Computed values

Formula & Space group & Case & Method & Remark & IP [eV] & measured \\
\hline
NaInSe$_2$ & R$\bar{3}$m & (11$\bar{2}$0) facet, slab thickness = 4.0 Å & LDA & - & 5.85 & - \\
berndtite (SnS$_2$) & P$\bar{3}$m1 & sheet, layer count 1 & HSE06@PBE & - & 7.31 & SnS2 (P-3m1): ionisation energy = 6.44 eV (single crystal, 300 K, slight surface contamination, possible band bending, XPS) \\
NaYAsBr & R3m & (11-20) surface, 8.2 Å film & HSE06@PBE & - & 4.64 & - \\
NbVO$_5$ & Pmn2$_1$ & (100) facet, slab thickness = 5.6 Å & LAK & - & 7.72 & - \\
In$_3$GaSe$_3$S & Cm & sheet, 2L & PBE+D3(BJ) & doubtful & 5.50 & - \\
wurtzite ZnTe & P63mc & (10-10) surface, 7.4 Å film & PBEsol & - & 5.20 & ZnTe (F-43m): ionisation energy = 5.79 eV \\
Ge$_5$Si & Imm2 & (010) facet, H-capped slab of thickness 12.1 Å & PBE & - & 4.44 & - \\
AuAlAsBr & Cc & (010) facet, slab thickness = 18.2 Å & r2SCAN+D4 & - & 5.44 & - \\
AlNbO$_4$ & Pbcn & (010) facet, slab thickness = 16.9 Å & r²SCAN & - & 7.08 & - \\
MgZn$_5$O$_6$ & P31m & (10$\bar{1}$0) facet, slab thickness = 14.6 Å & PBEsol & - & 6.27 & - \\
H$_4$NBr phase IV & - & (110) facet, slab thickness = 14.0 Å & r²SCAN & - & 5.83 & - \\
Hf$_2$ZrS$_6$ & R$\bar{3}$ & sheet, 2L & PBE+D3(BJ) & - & 6.35 & - \\
ordered Sb$_2$Se$_{1.5}$Te$_{1.5}$ & C2/m & (010) facet, slab thickness = 8.3 Å & LDA & - & 5.07 & - \\
hexagonal diamond Si & P63/mmc & (11-20) surface, 5.7 Å film, hydrogen-capped & PBEsol & - & 5.20 & - \\
NaSnN & P6$_3$mc & (11$\bar{2}$0) facet, slab thickness = 6.6 Å & HSE06@PBE & - & 3.89 & - \\
AlB$_2$N$_2$P & Imm2 & (100) facet, slab thickness = 5.1 Å & PBE+D3 & - & 5.17 & - \\
SrCa$_2$F$_6$ & - & (110) film, thickness ≈ 10 Å, indexed as {111} in the underlying cubic cell & LDA & - & 8.22 & - \\
In3PAsSb & Cm & (010) surface, 6.5 Å film & PW91 & - & 4.87 & - \\
Mo$_3$Se$_5$Te & Cm & sheet, 2L & r2SCAN+D3(BJ) & doubtful & 4.92 & - \\
InGaAs2 & P3m1 & (11-20) surface, 6.3 Å film & LDA & - & 5.33 & - \\
Li$_4$C$_2$PN$_3$ & Amm2 & (110) facet, slab thickness = 6.0 Å & PBEsol & - & 4.75 & - \\
CdCl$_2$ & R$\bar{3}$m & sheet, 3L & PBE & - & 7.96 & - \\
As$_2$Se$_3$ & C2/m & sheet, 3L & rev-vdW-DF2 & - & 5.25 & - \\
ordered AlP$_{0.5}$As$_{0.5}$ & R3m & (11$\bar{2}$0) facet, slab thickness = 11.8 Å & vdW-DF-cx & - & 5.39 & - \\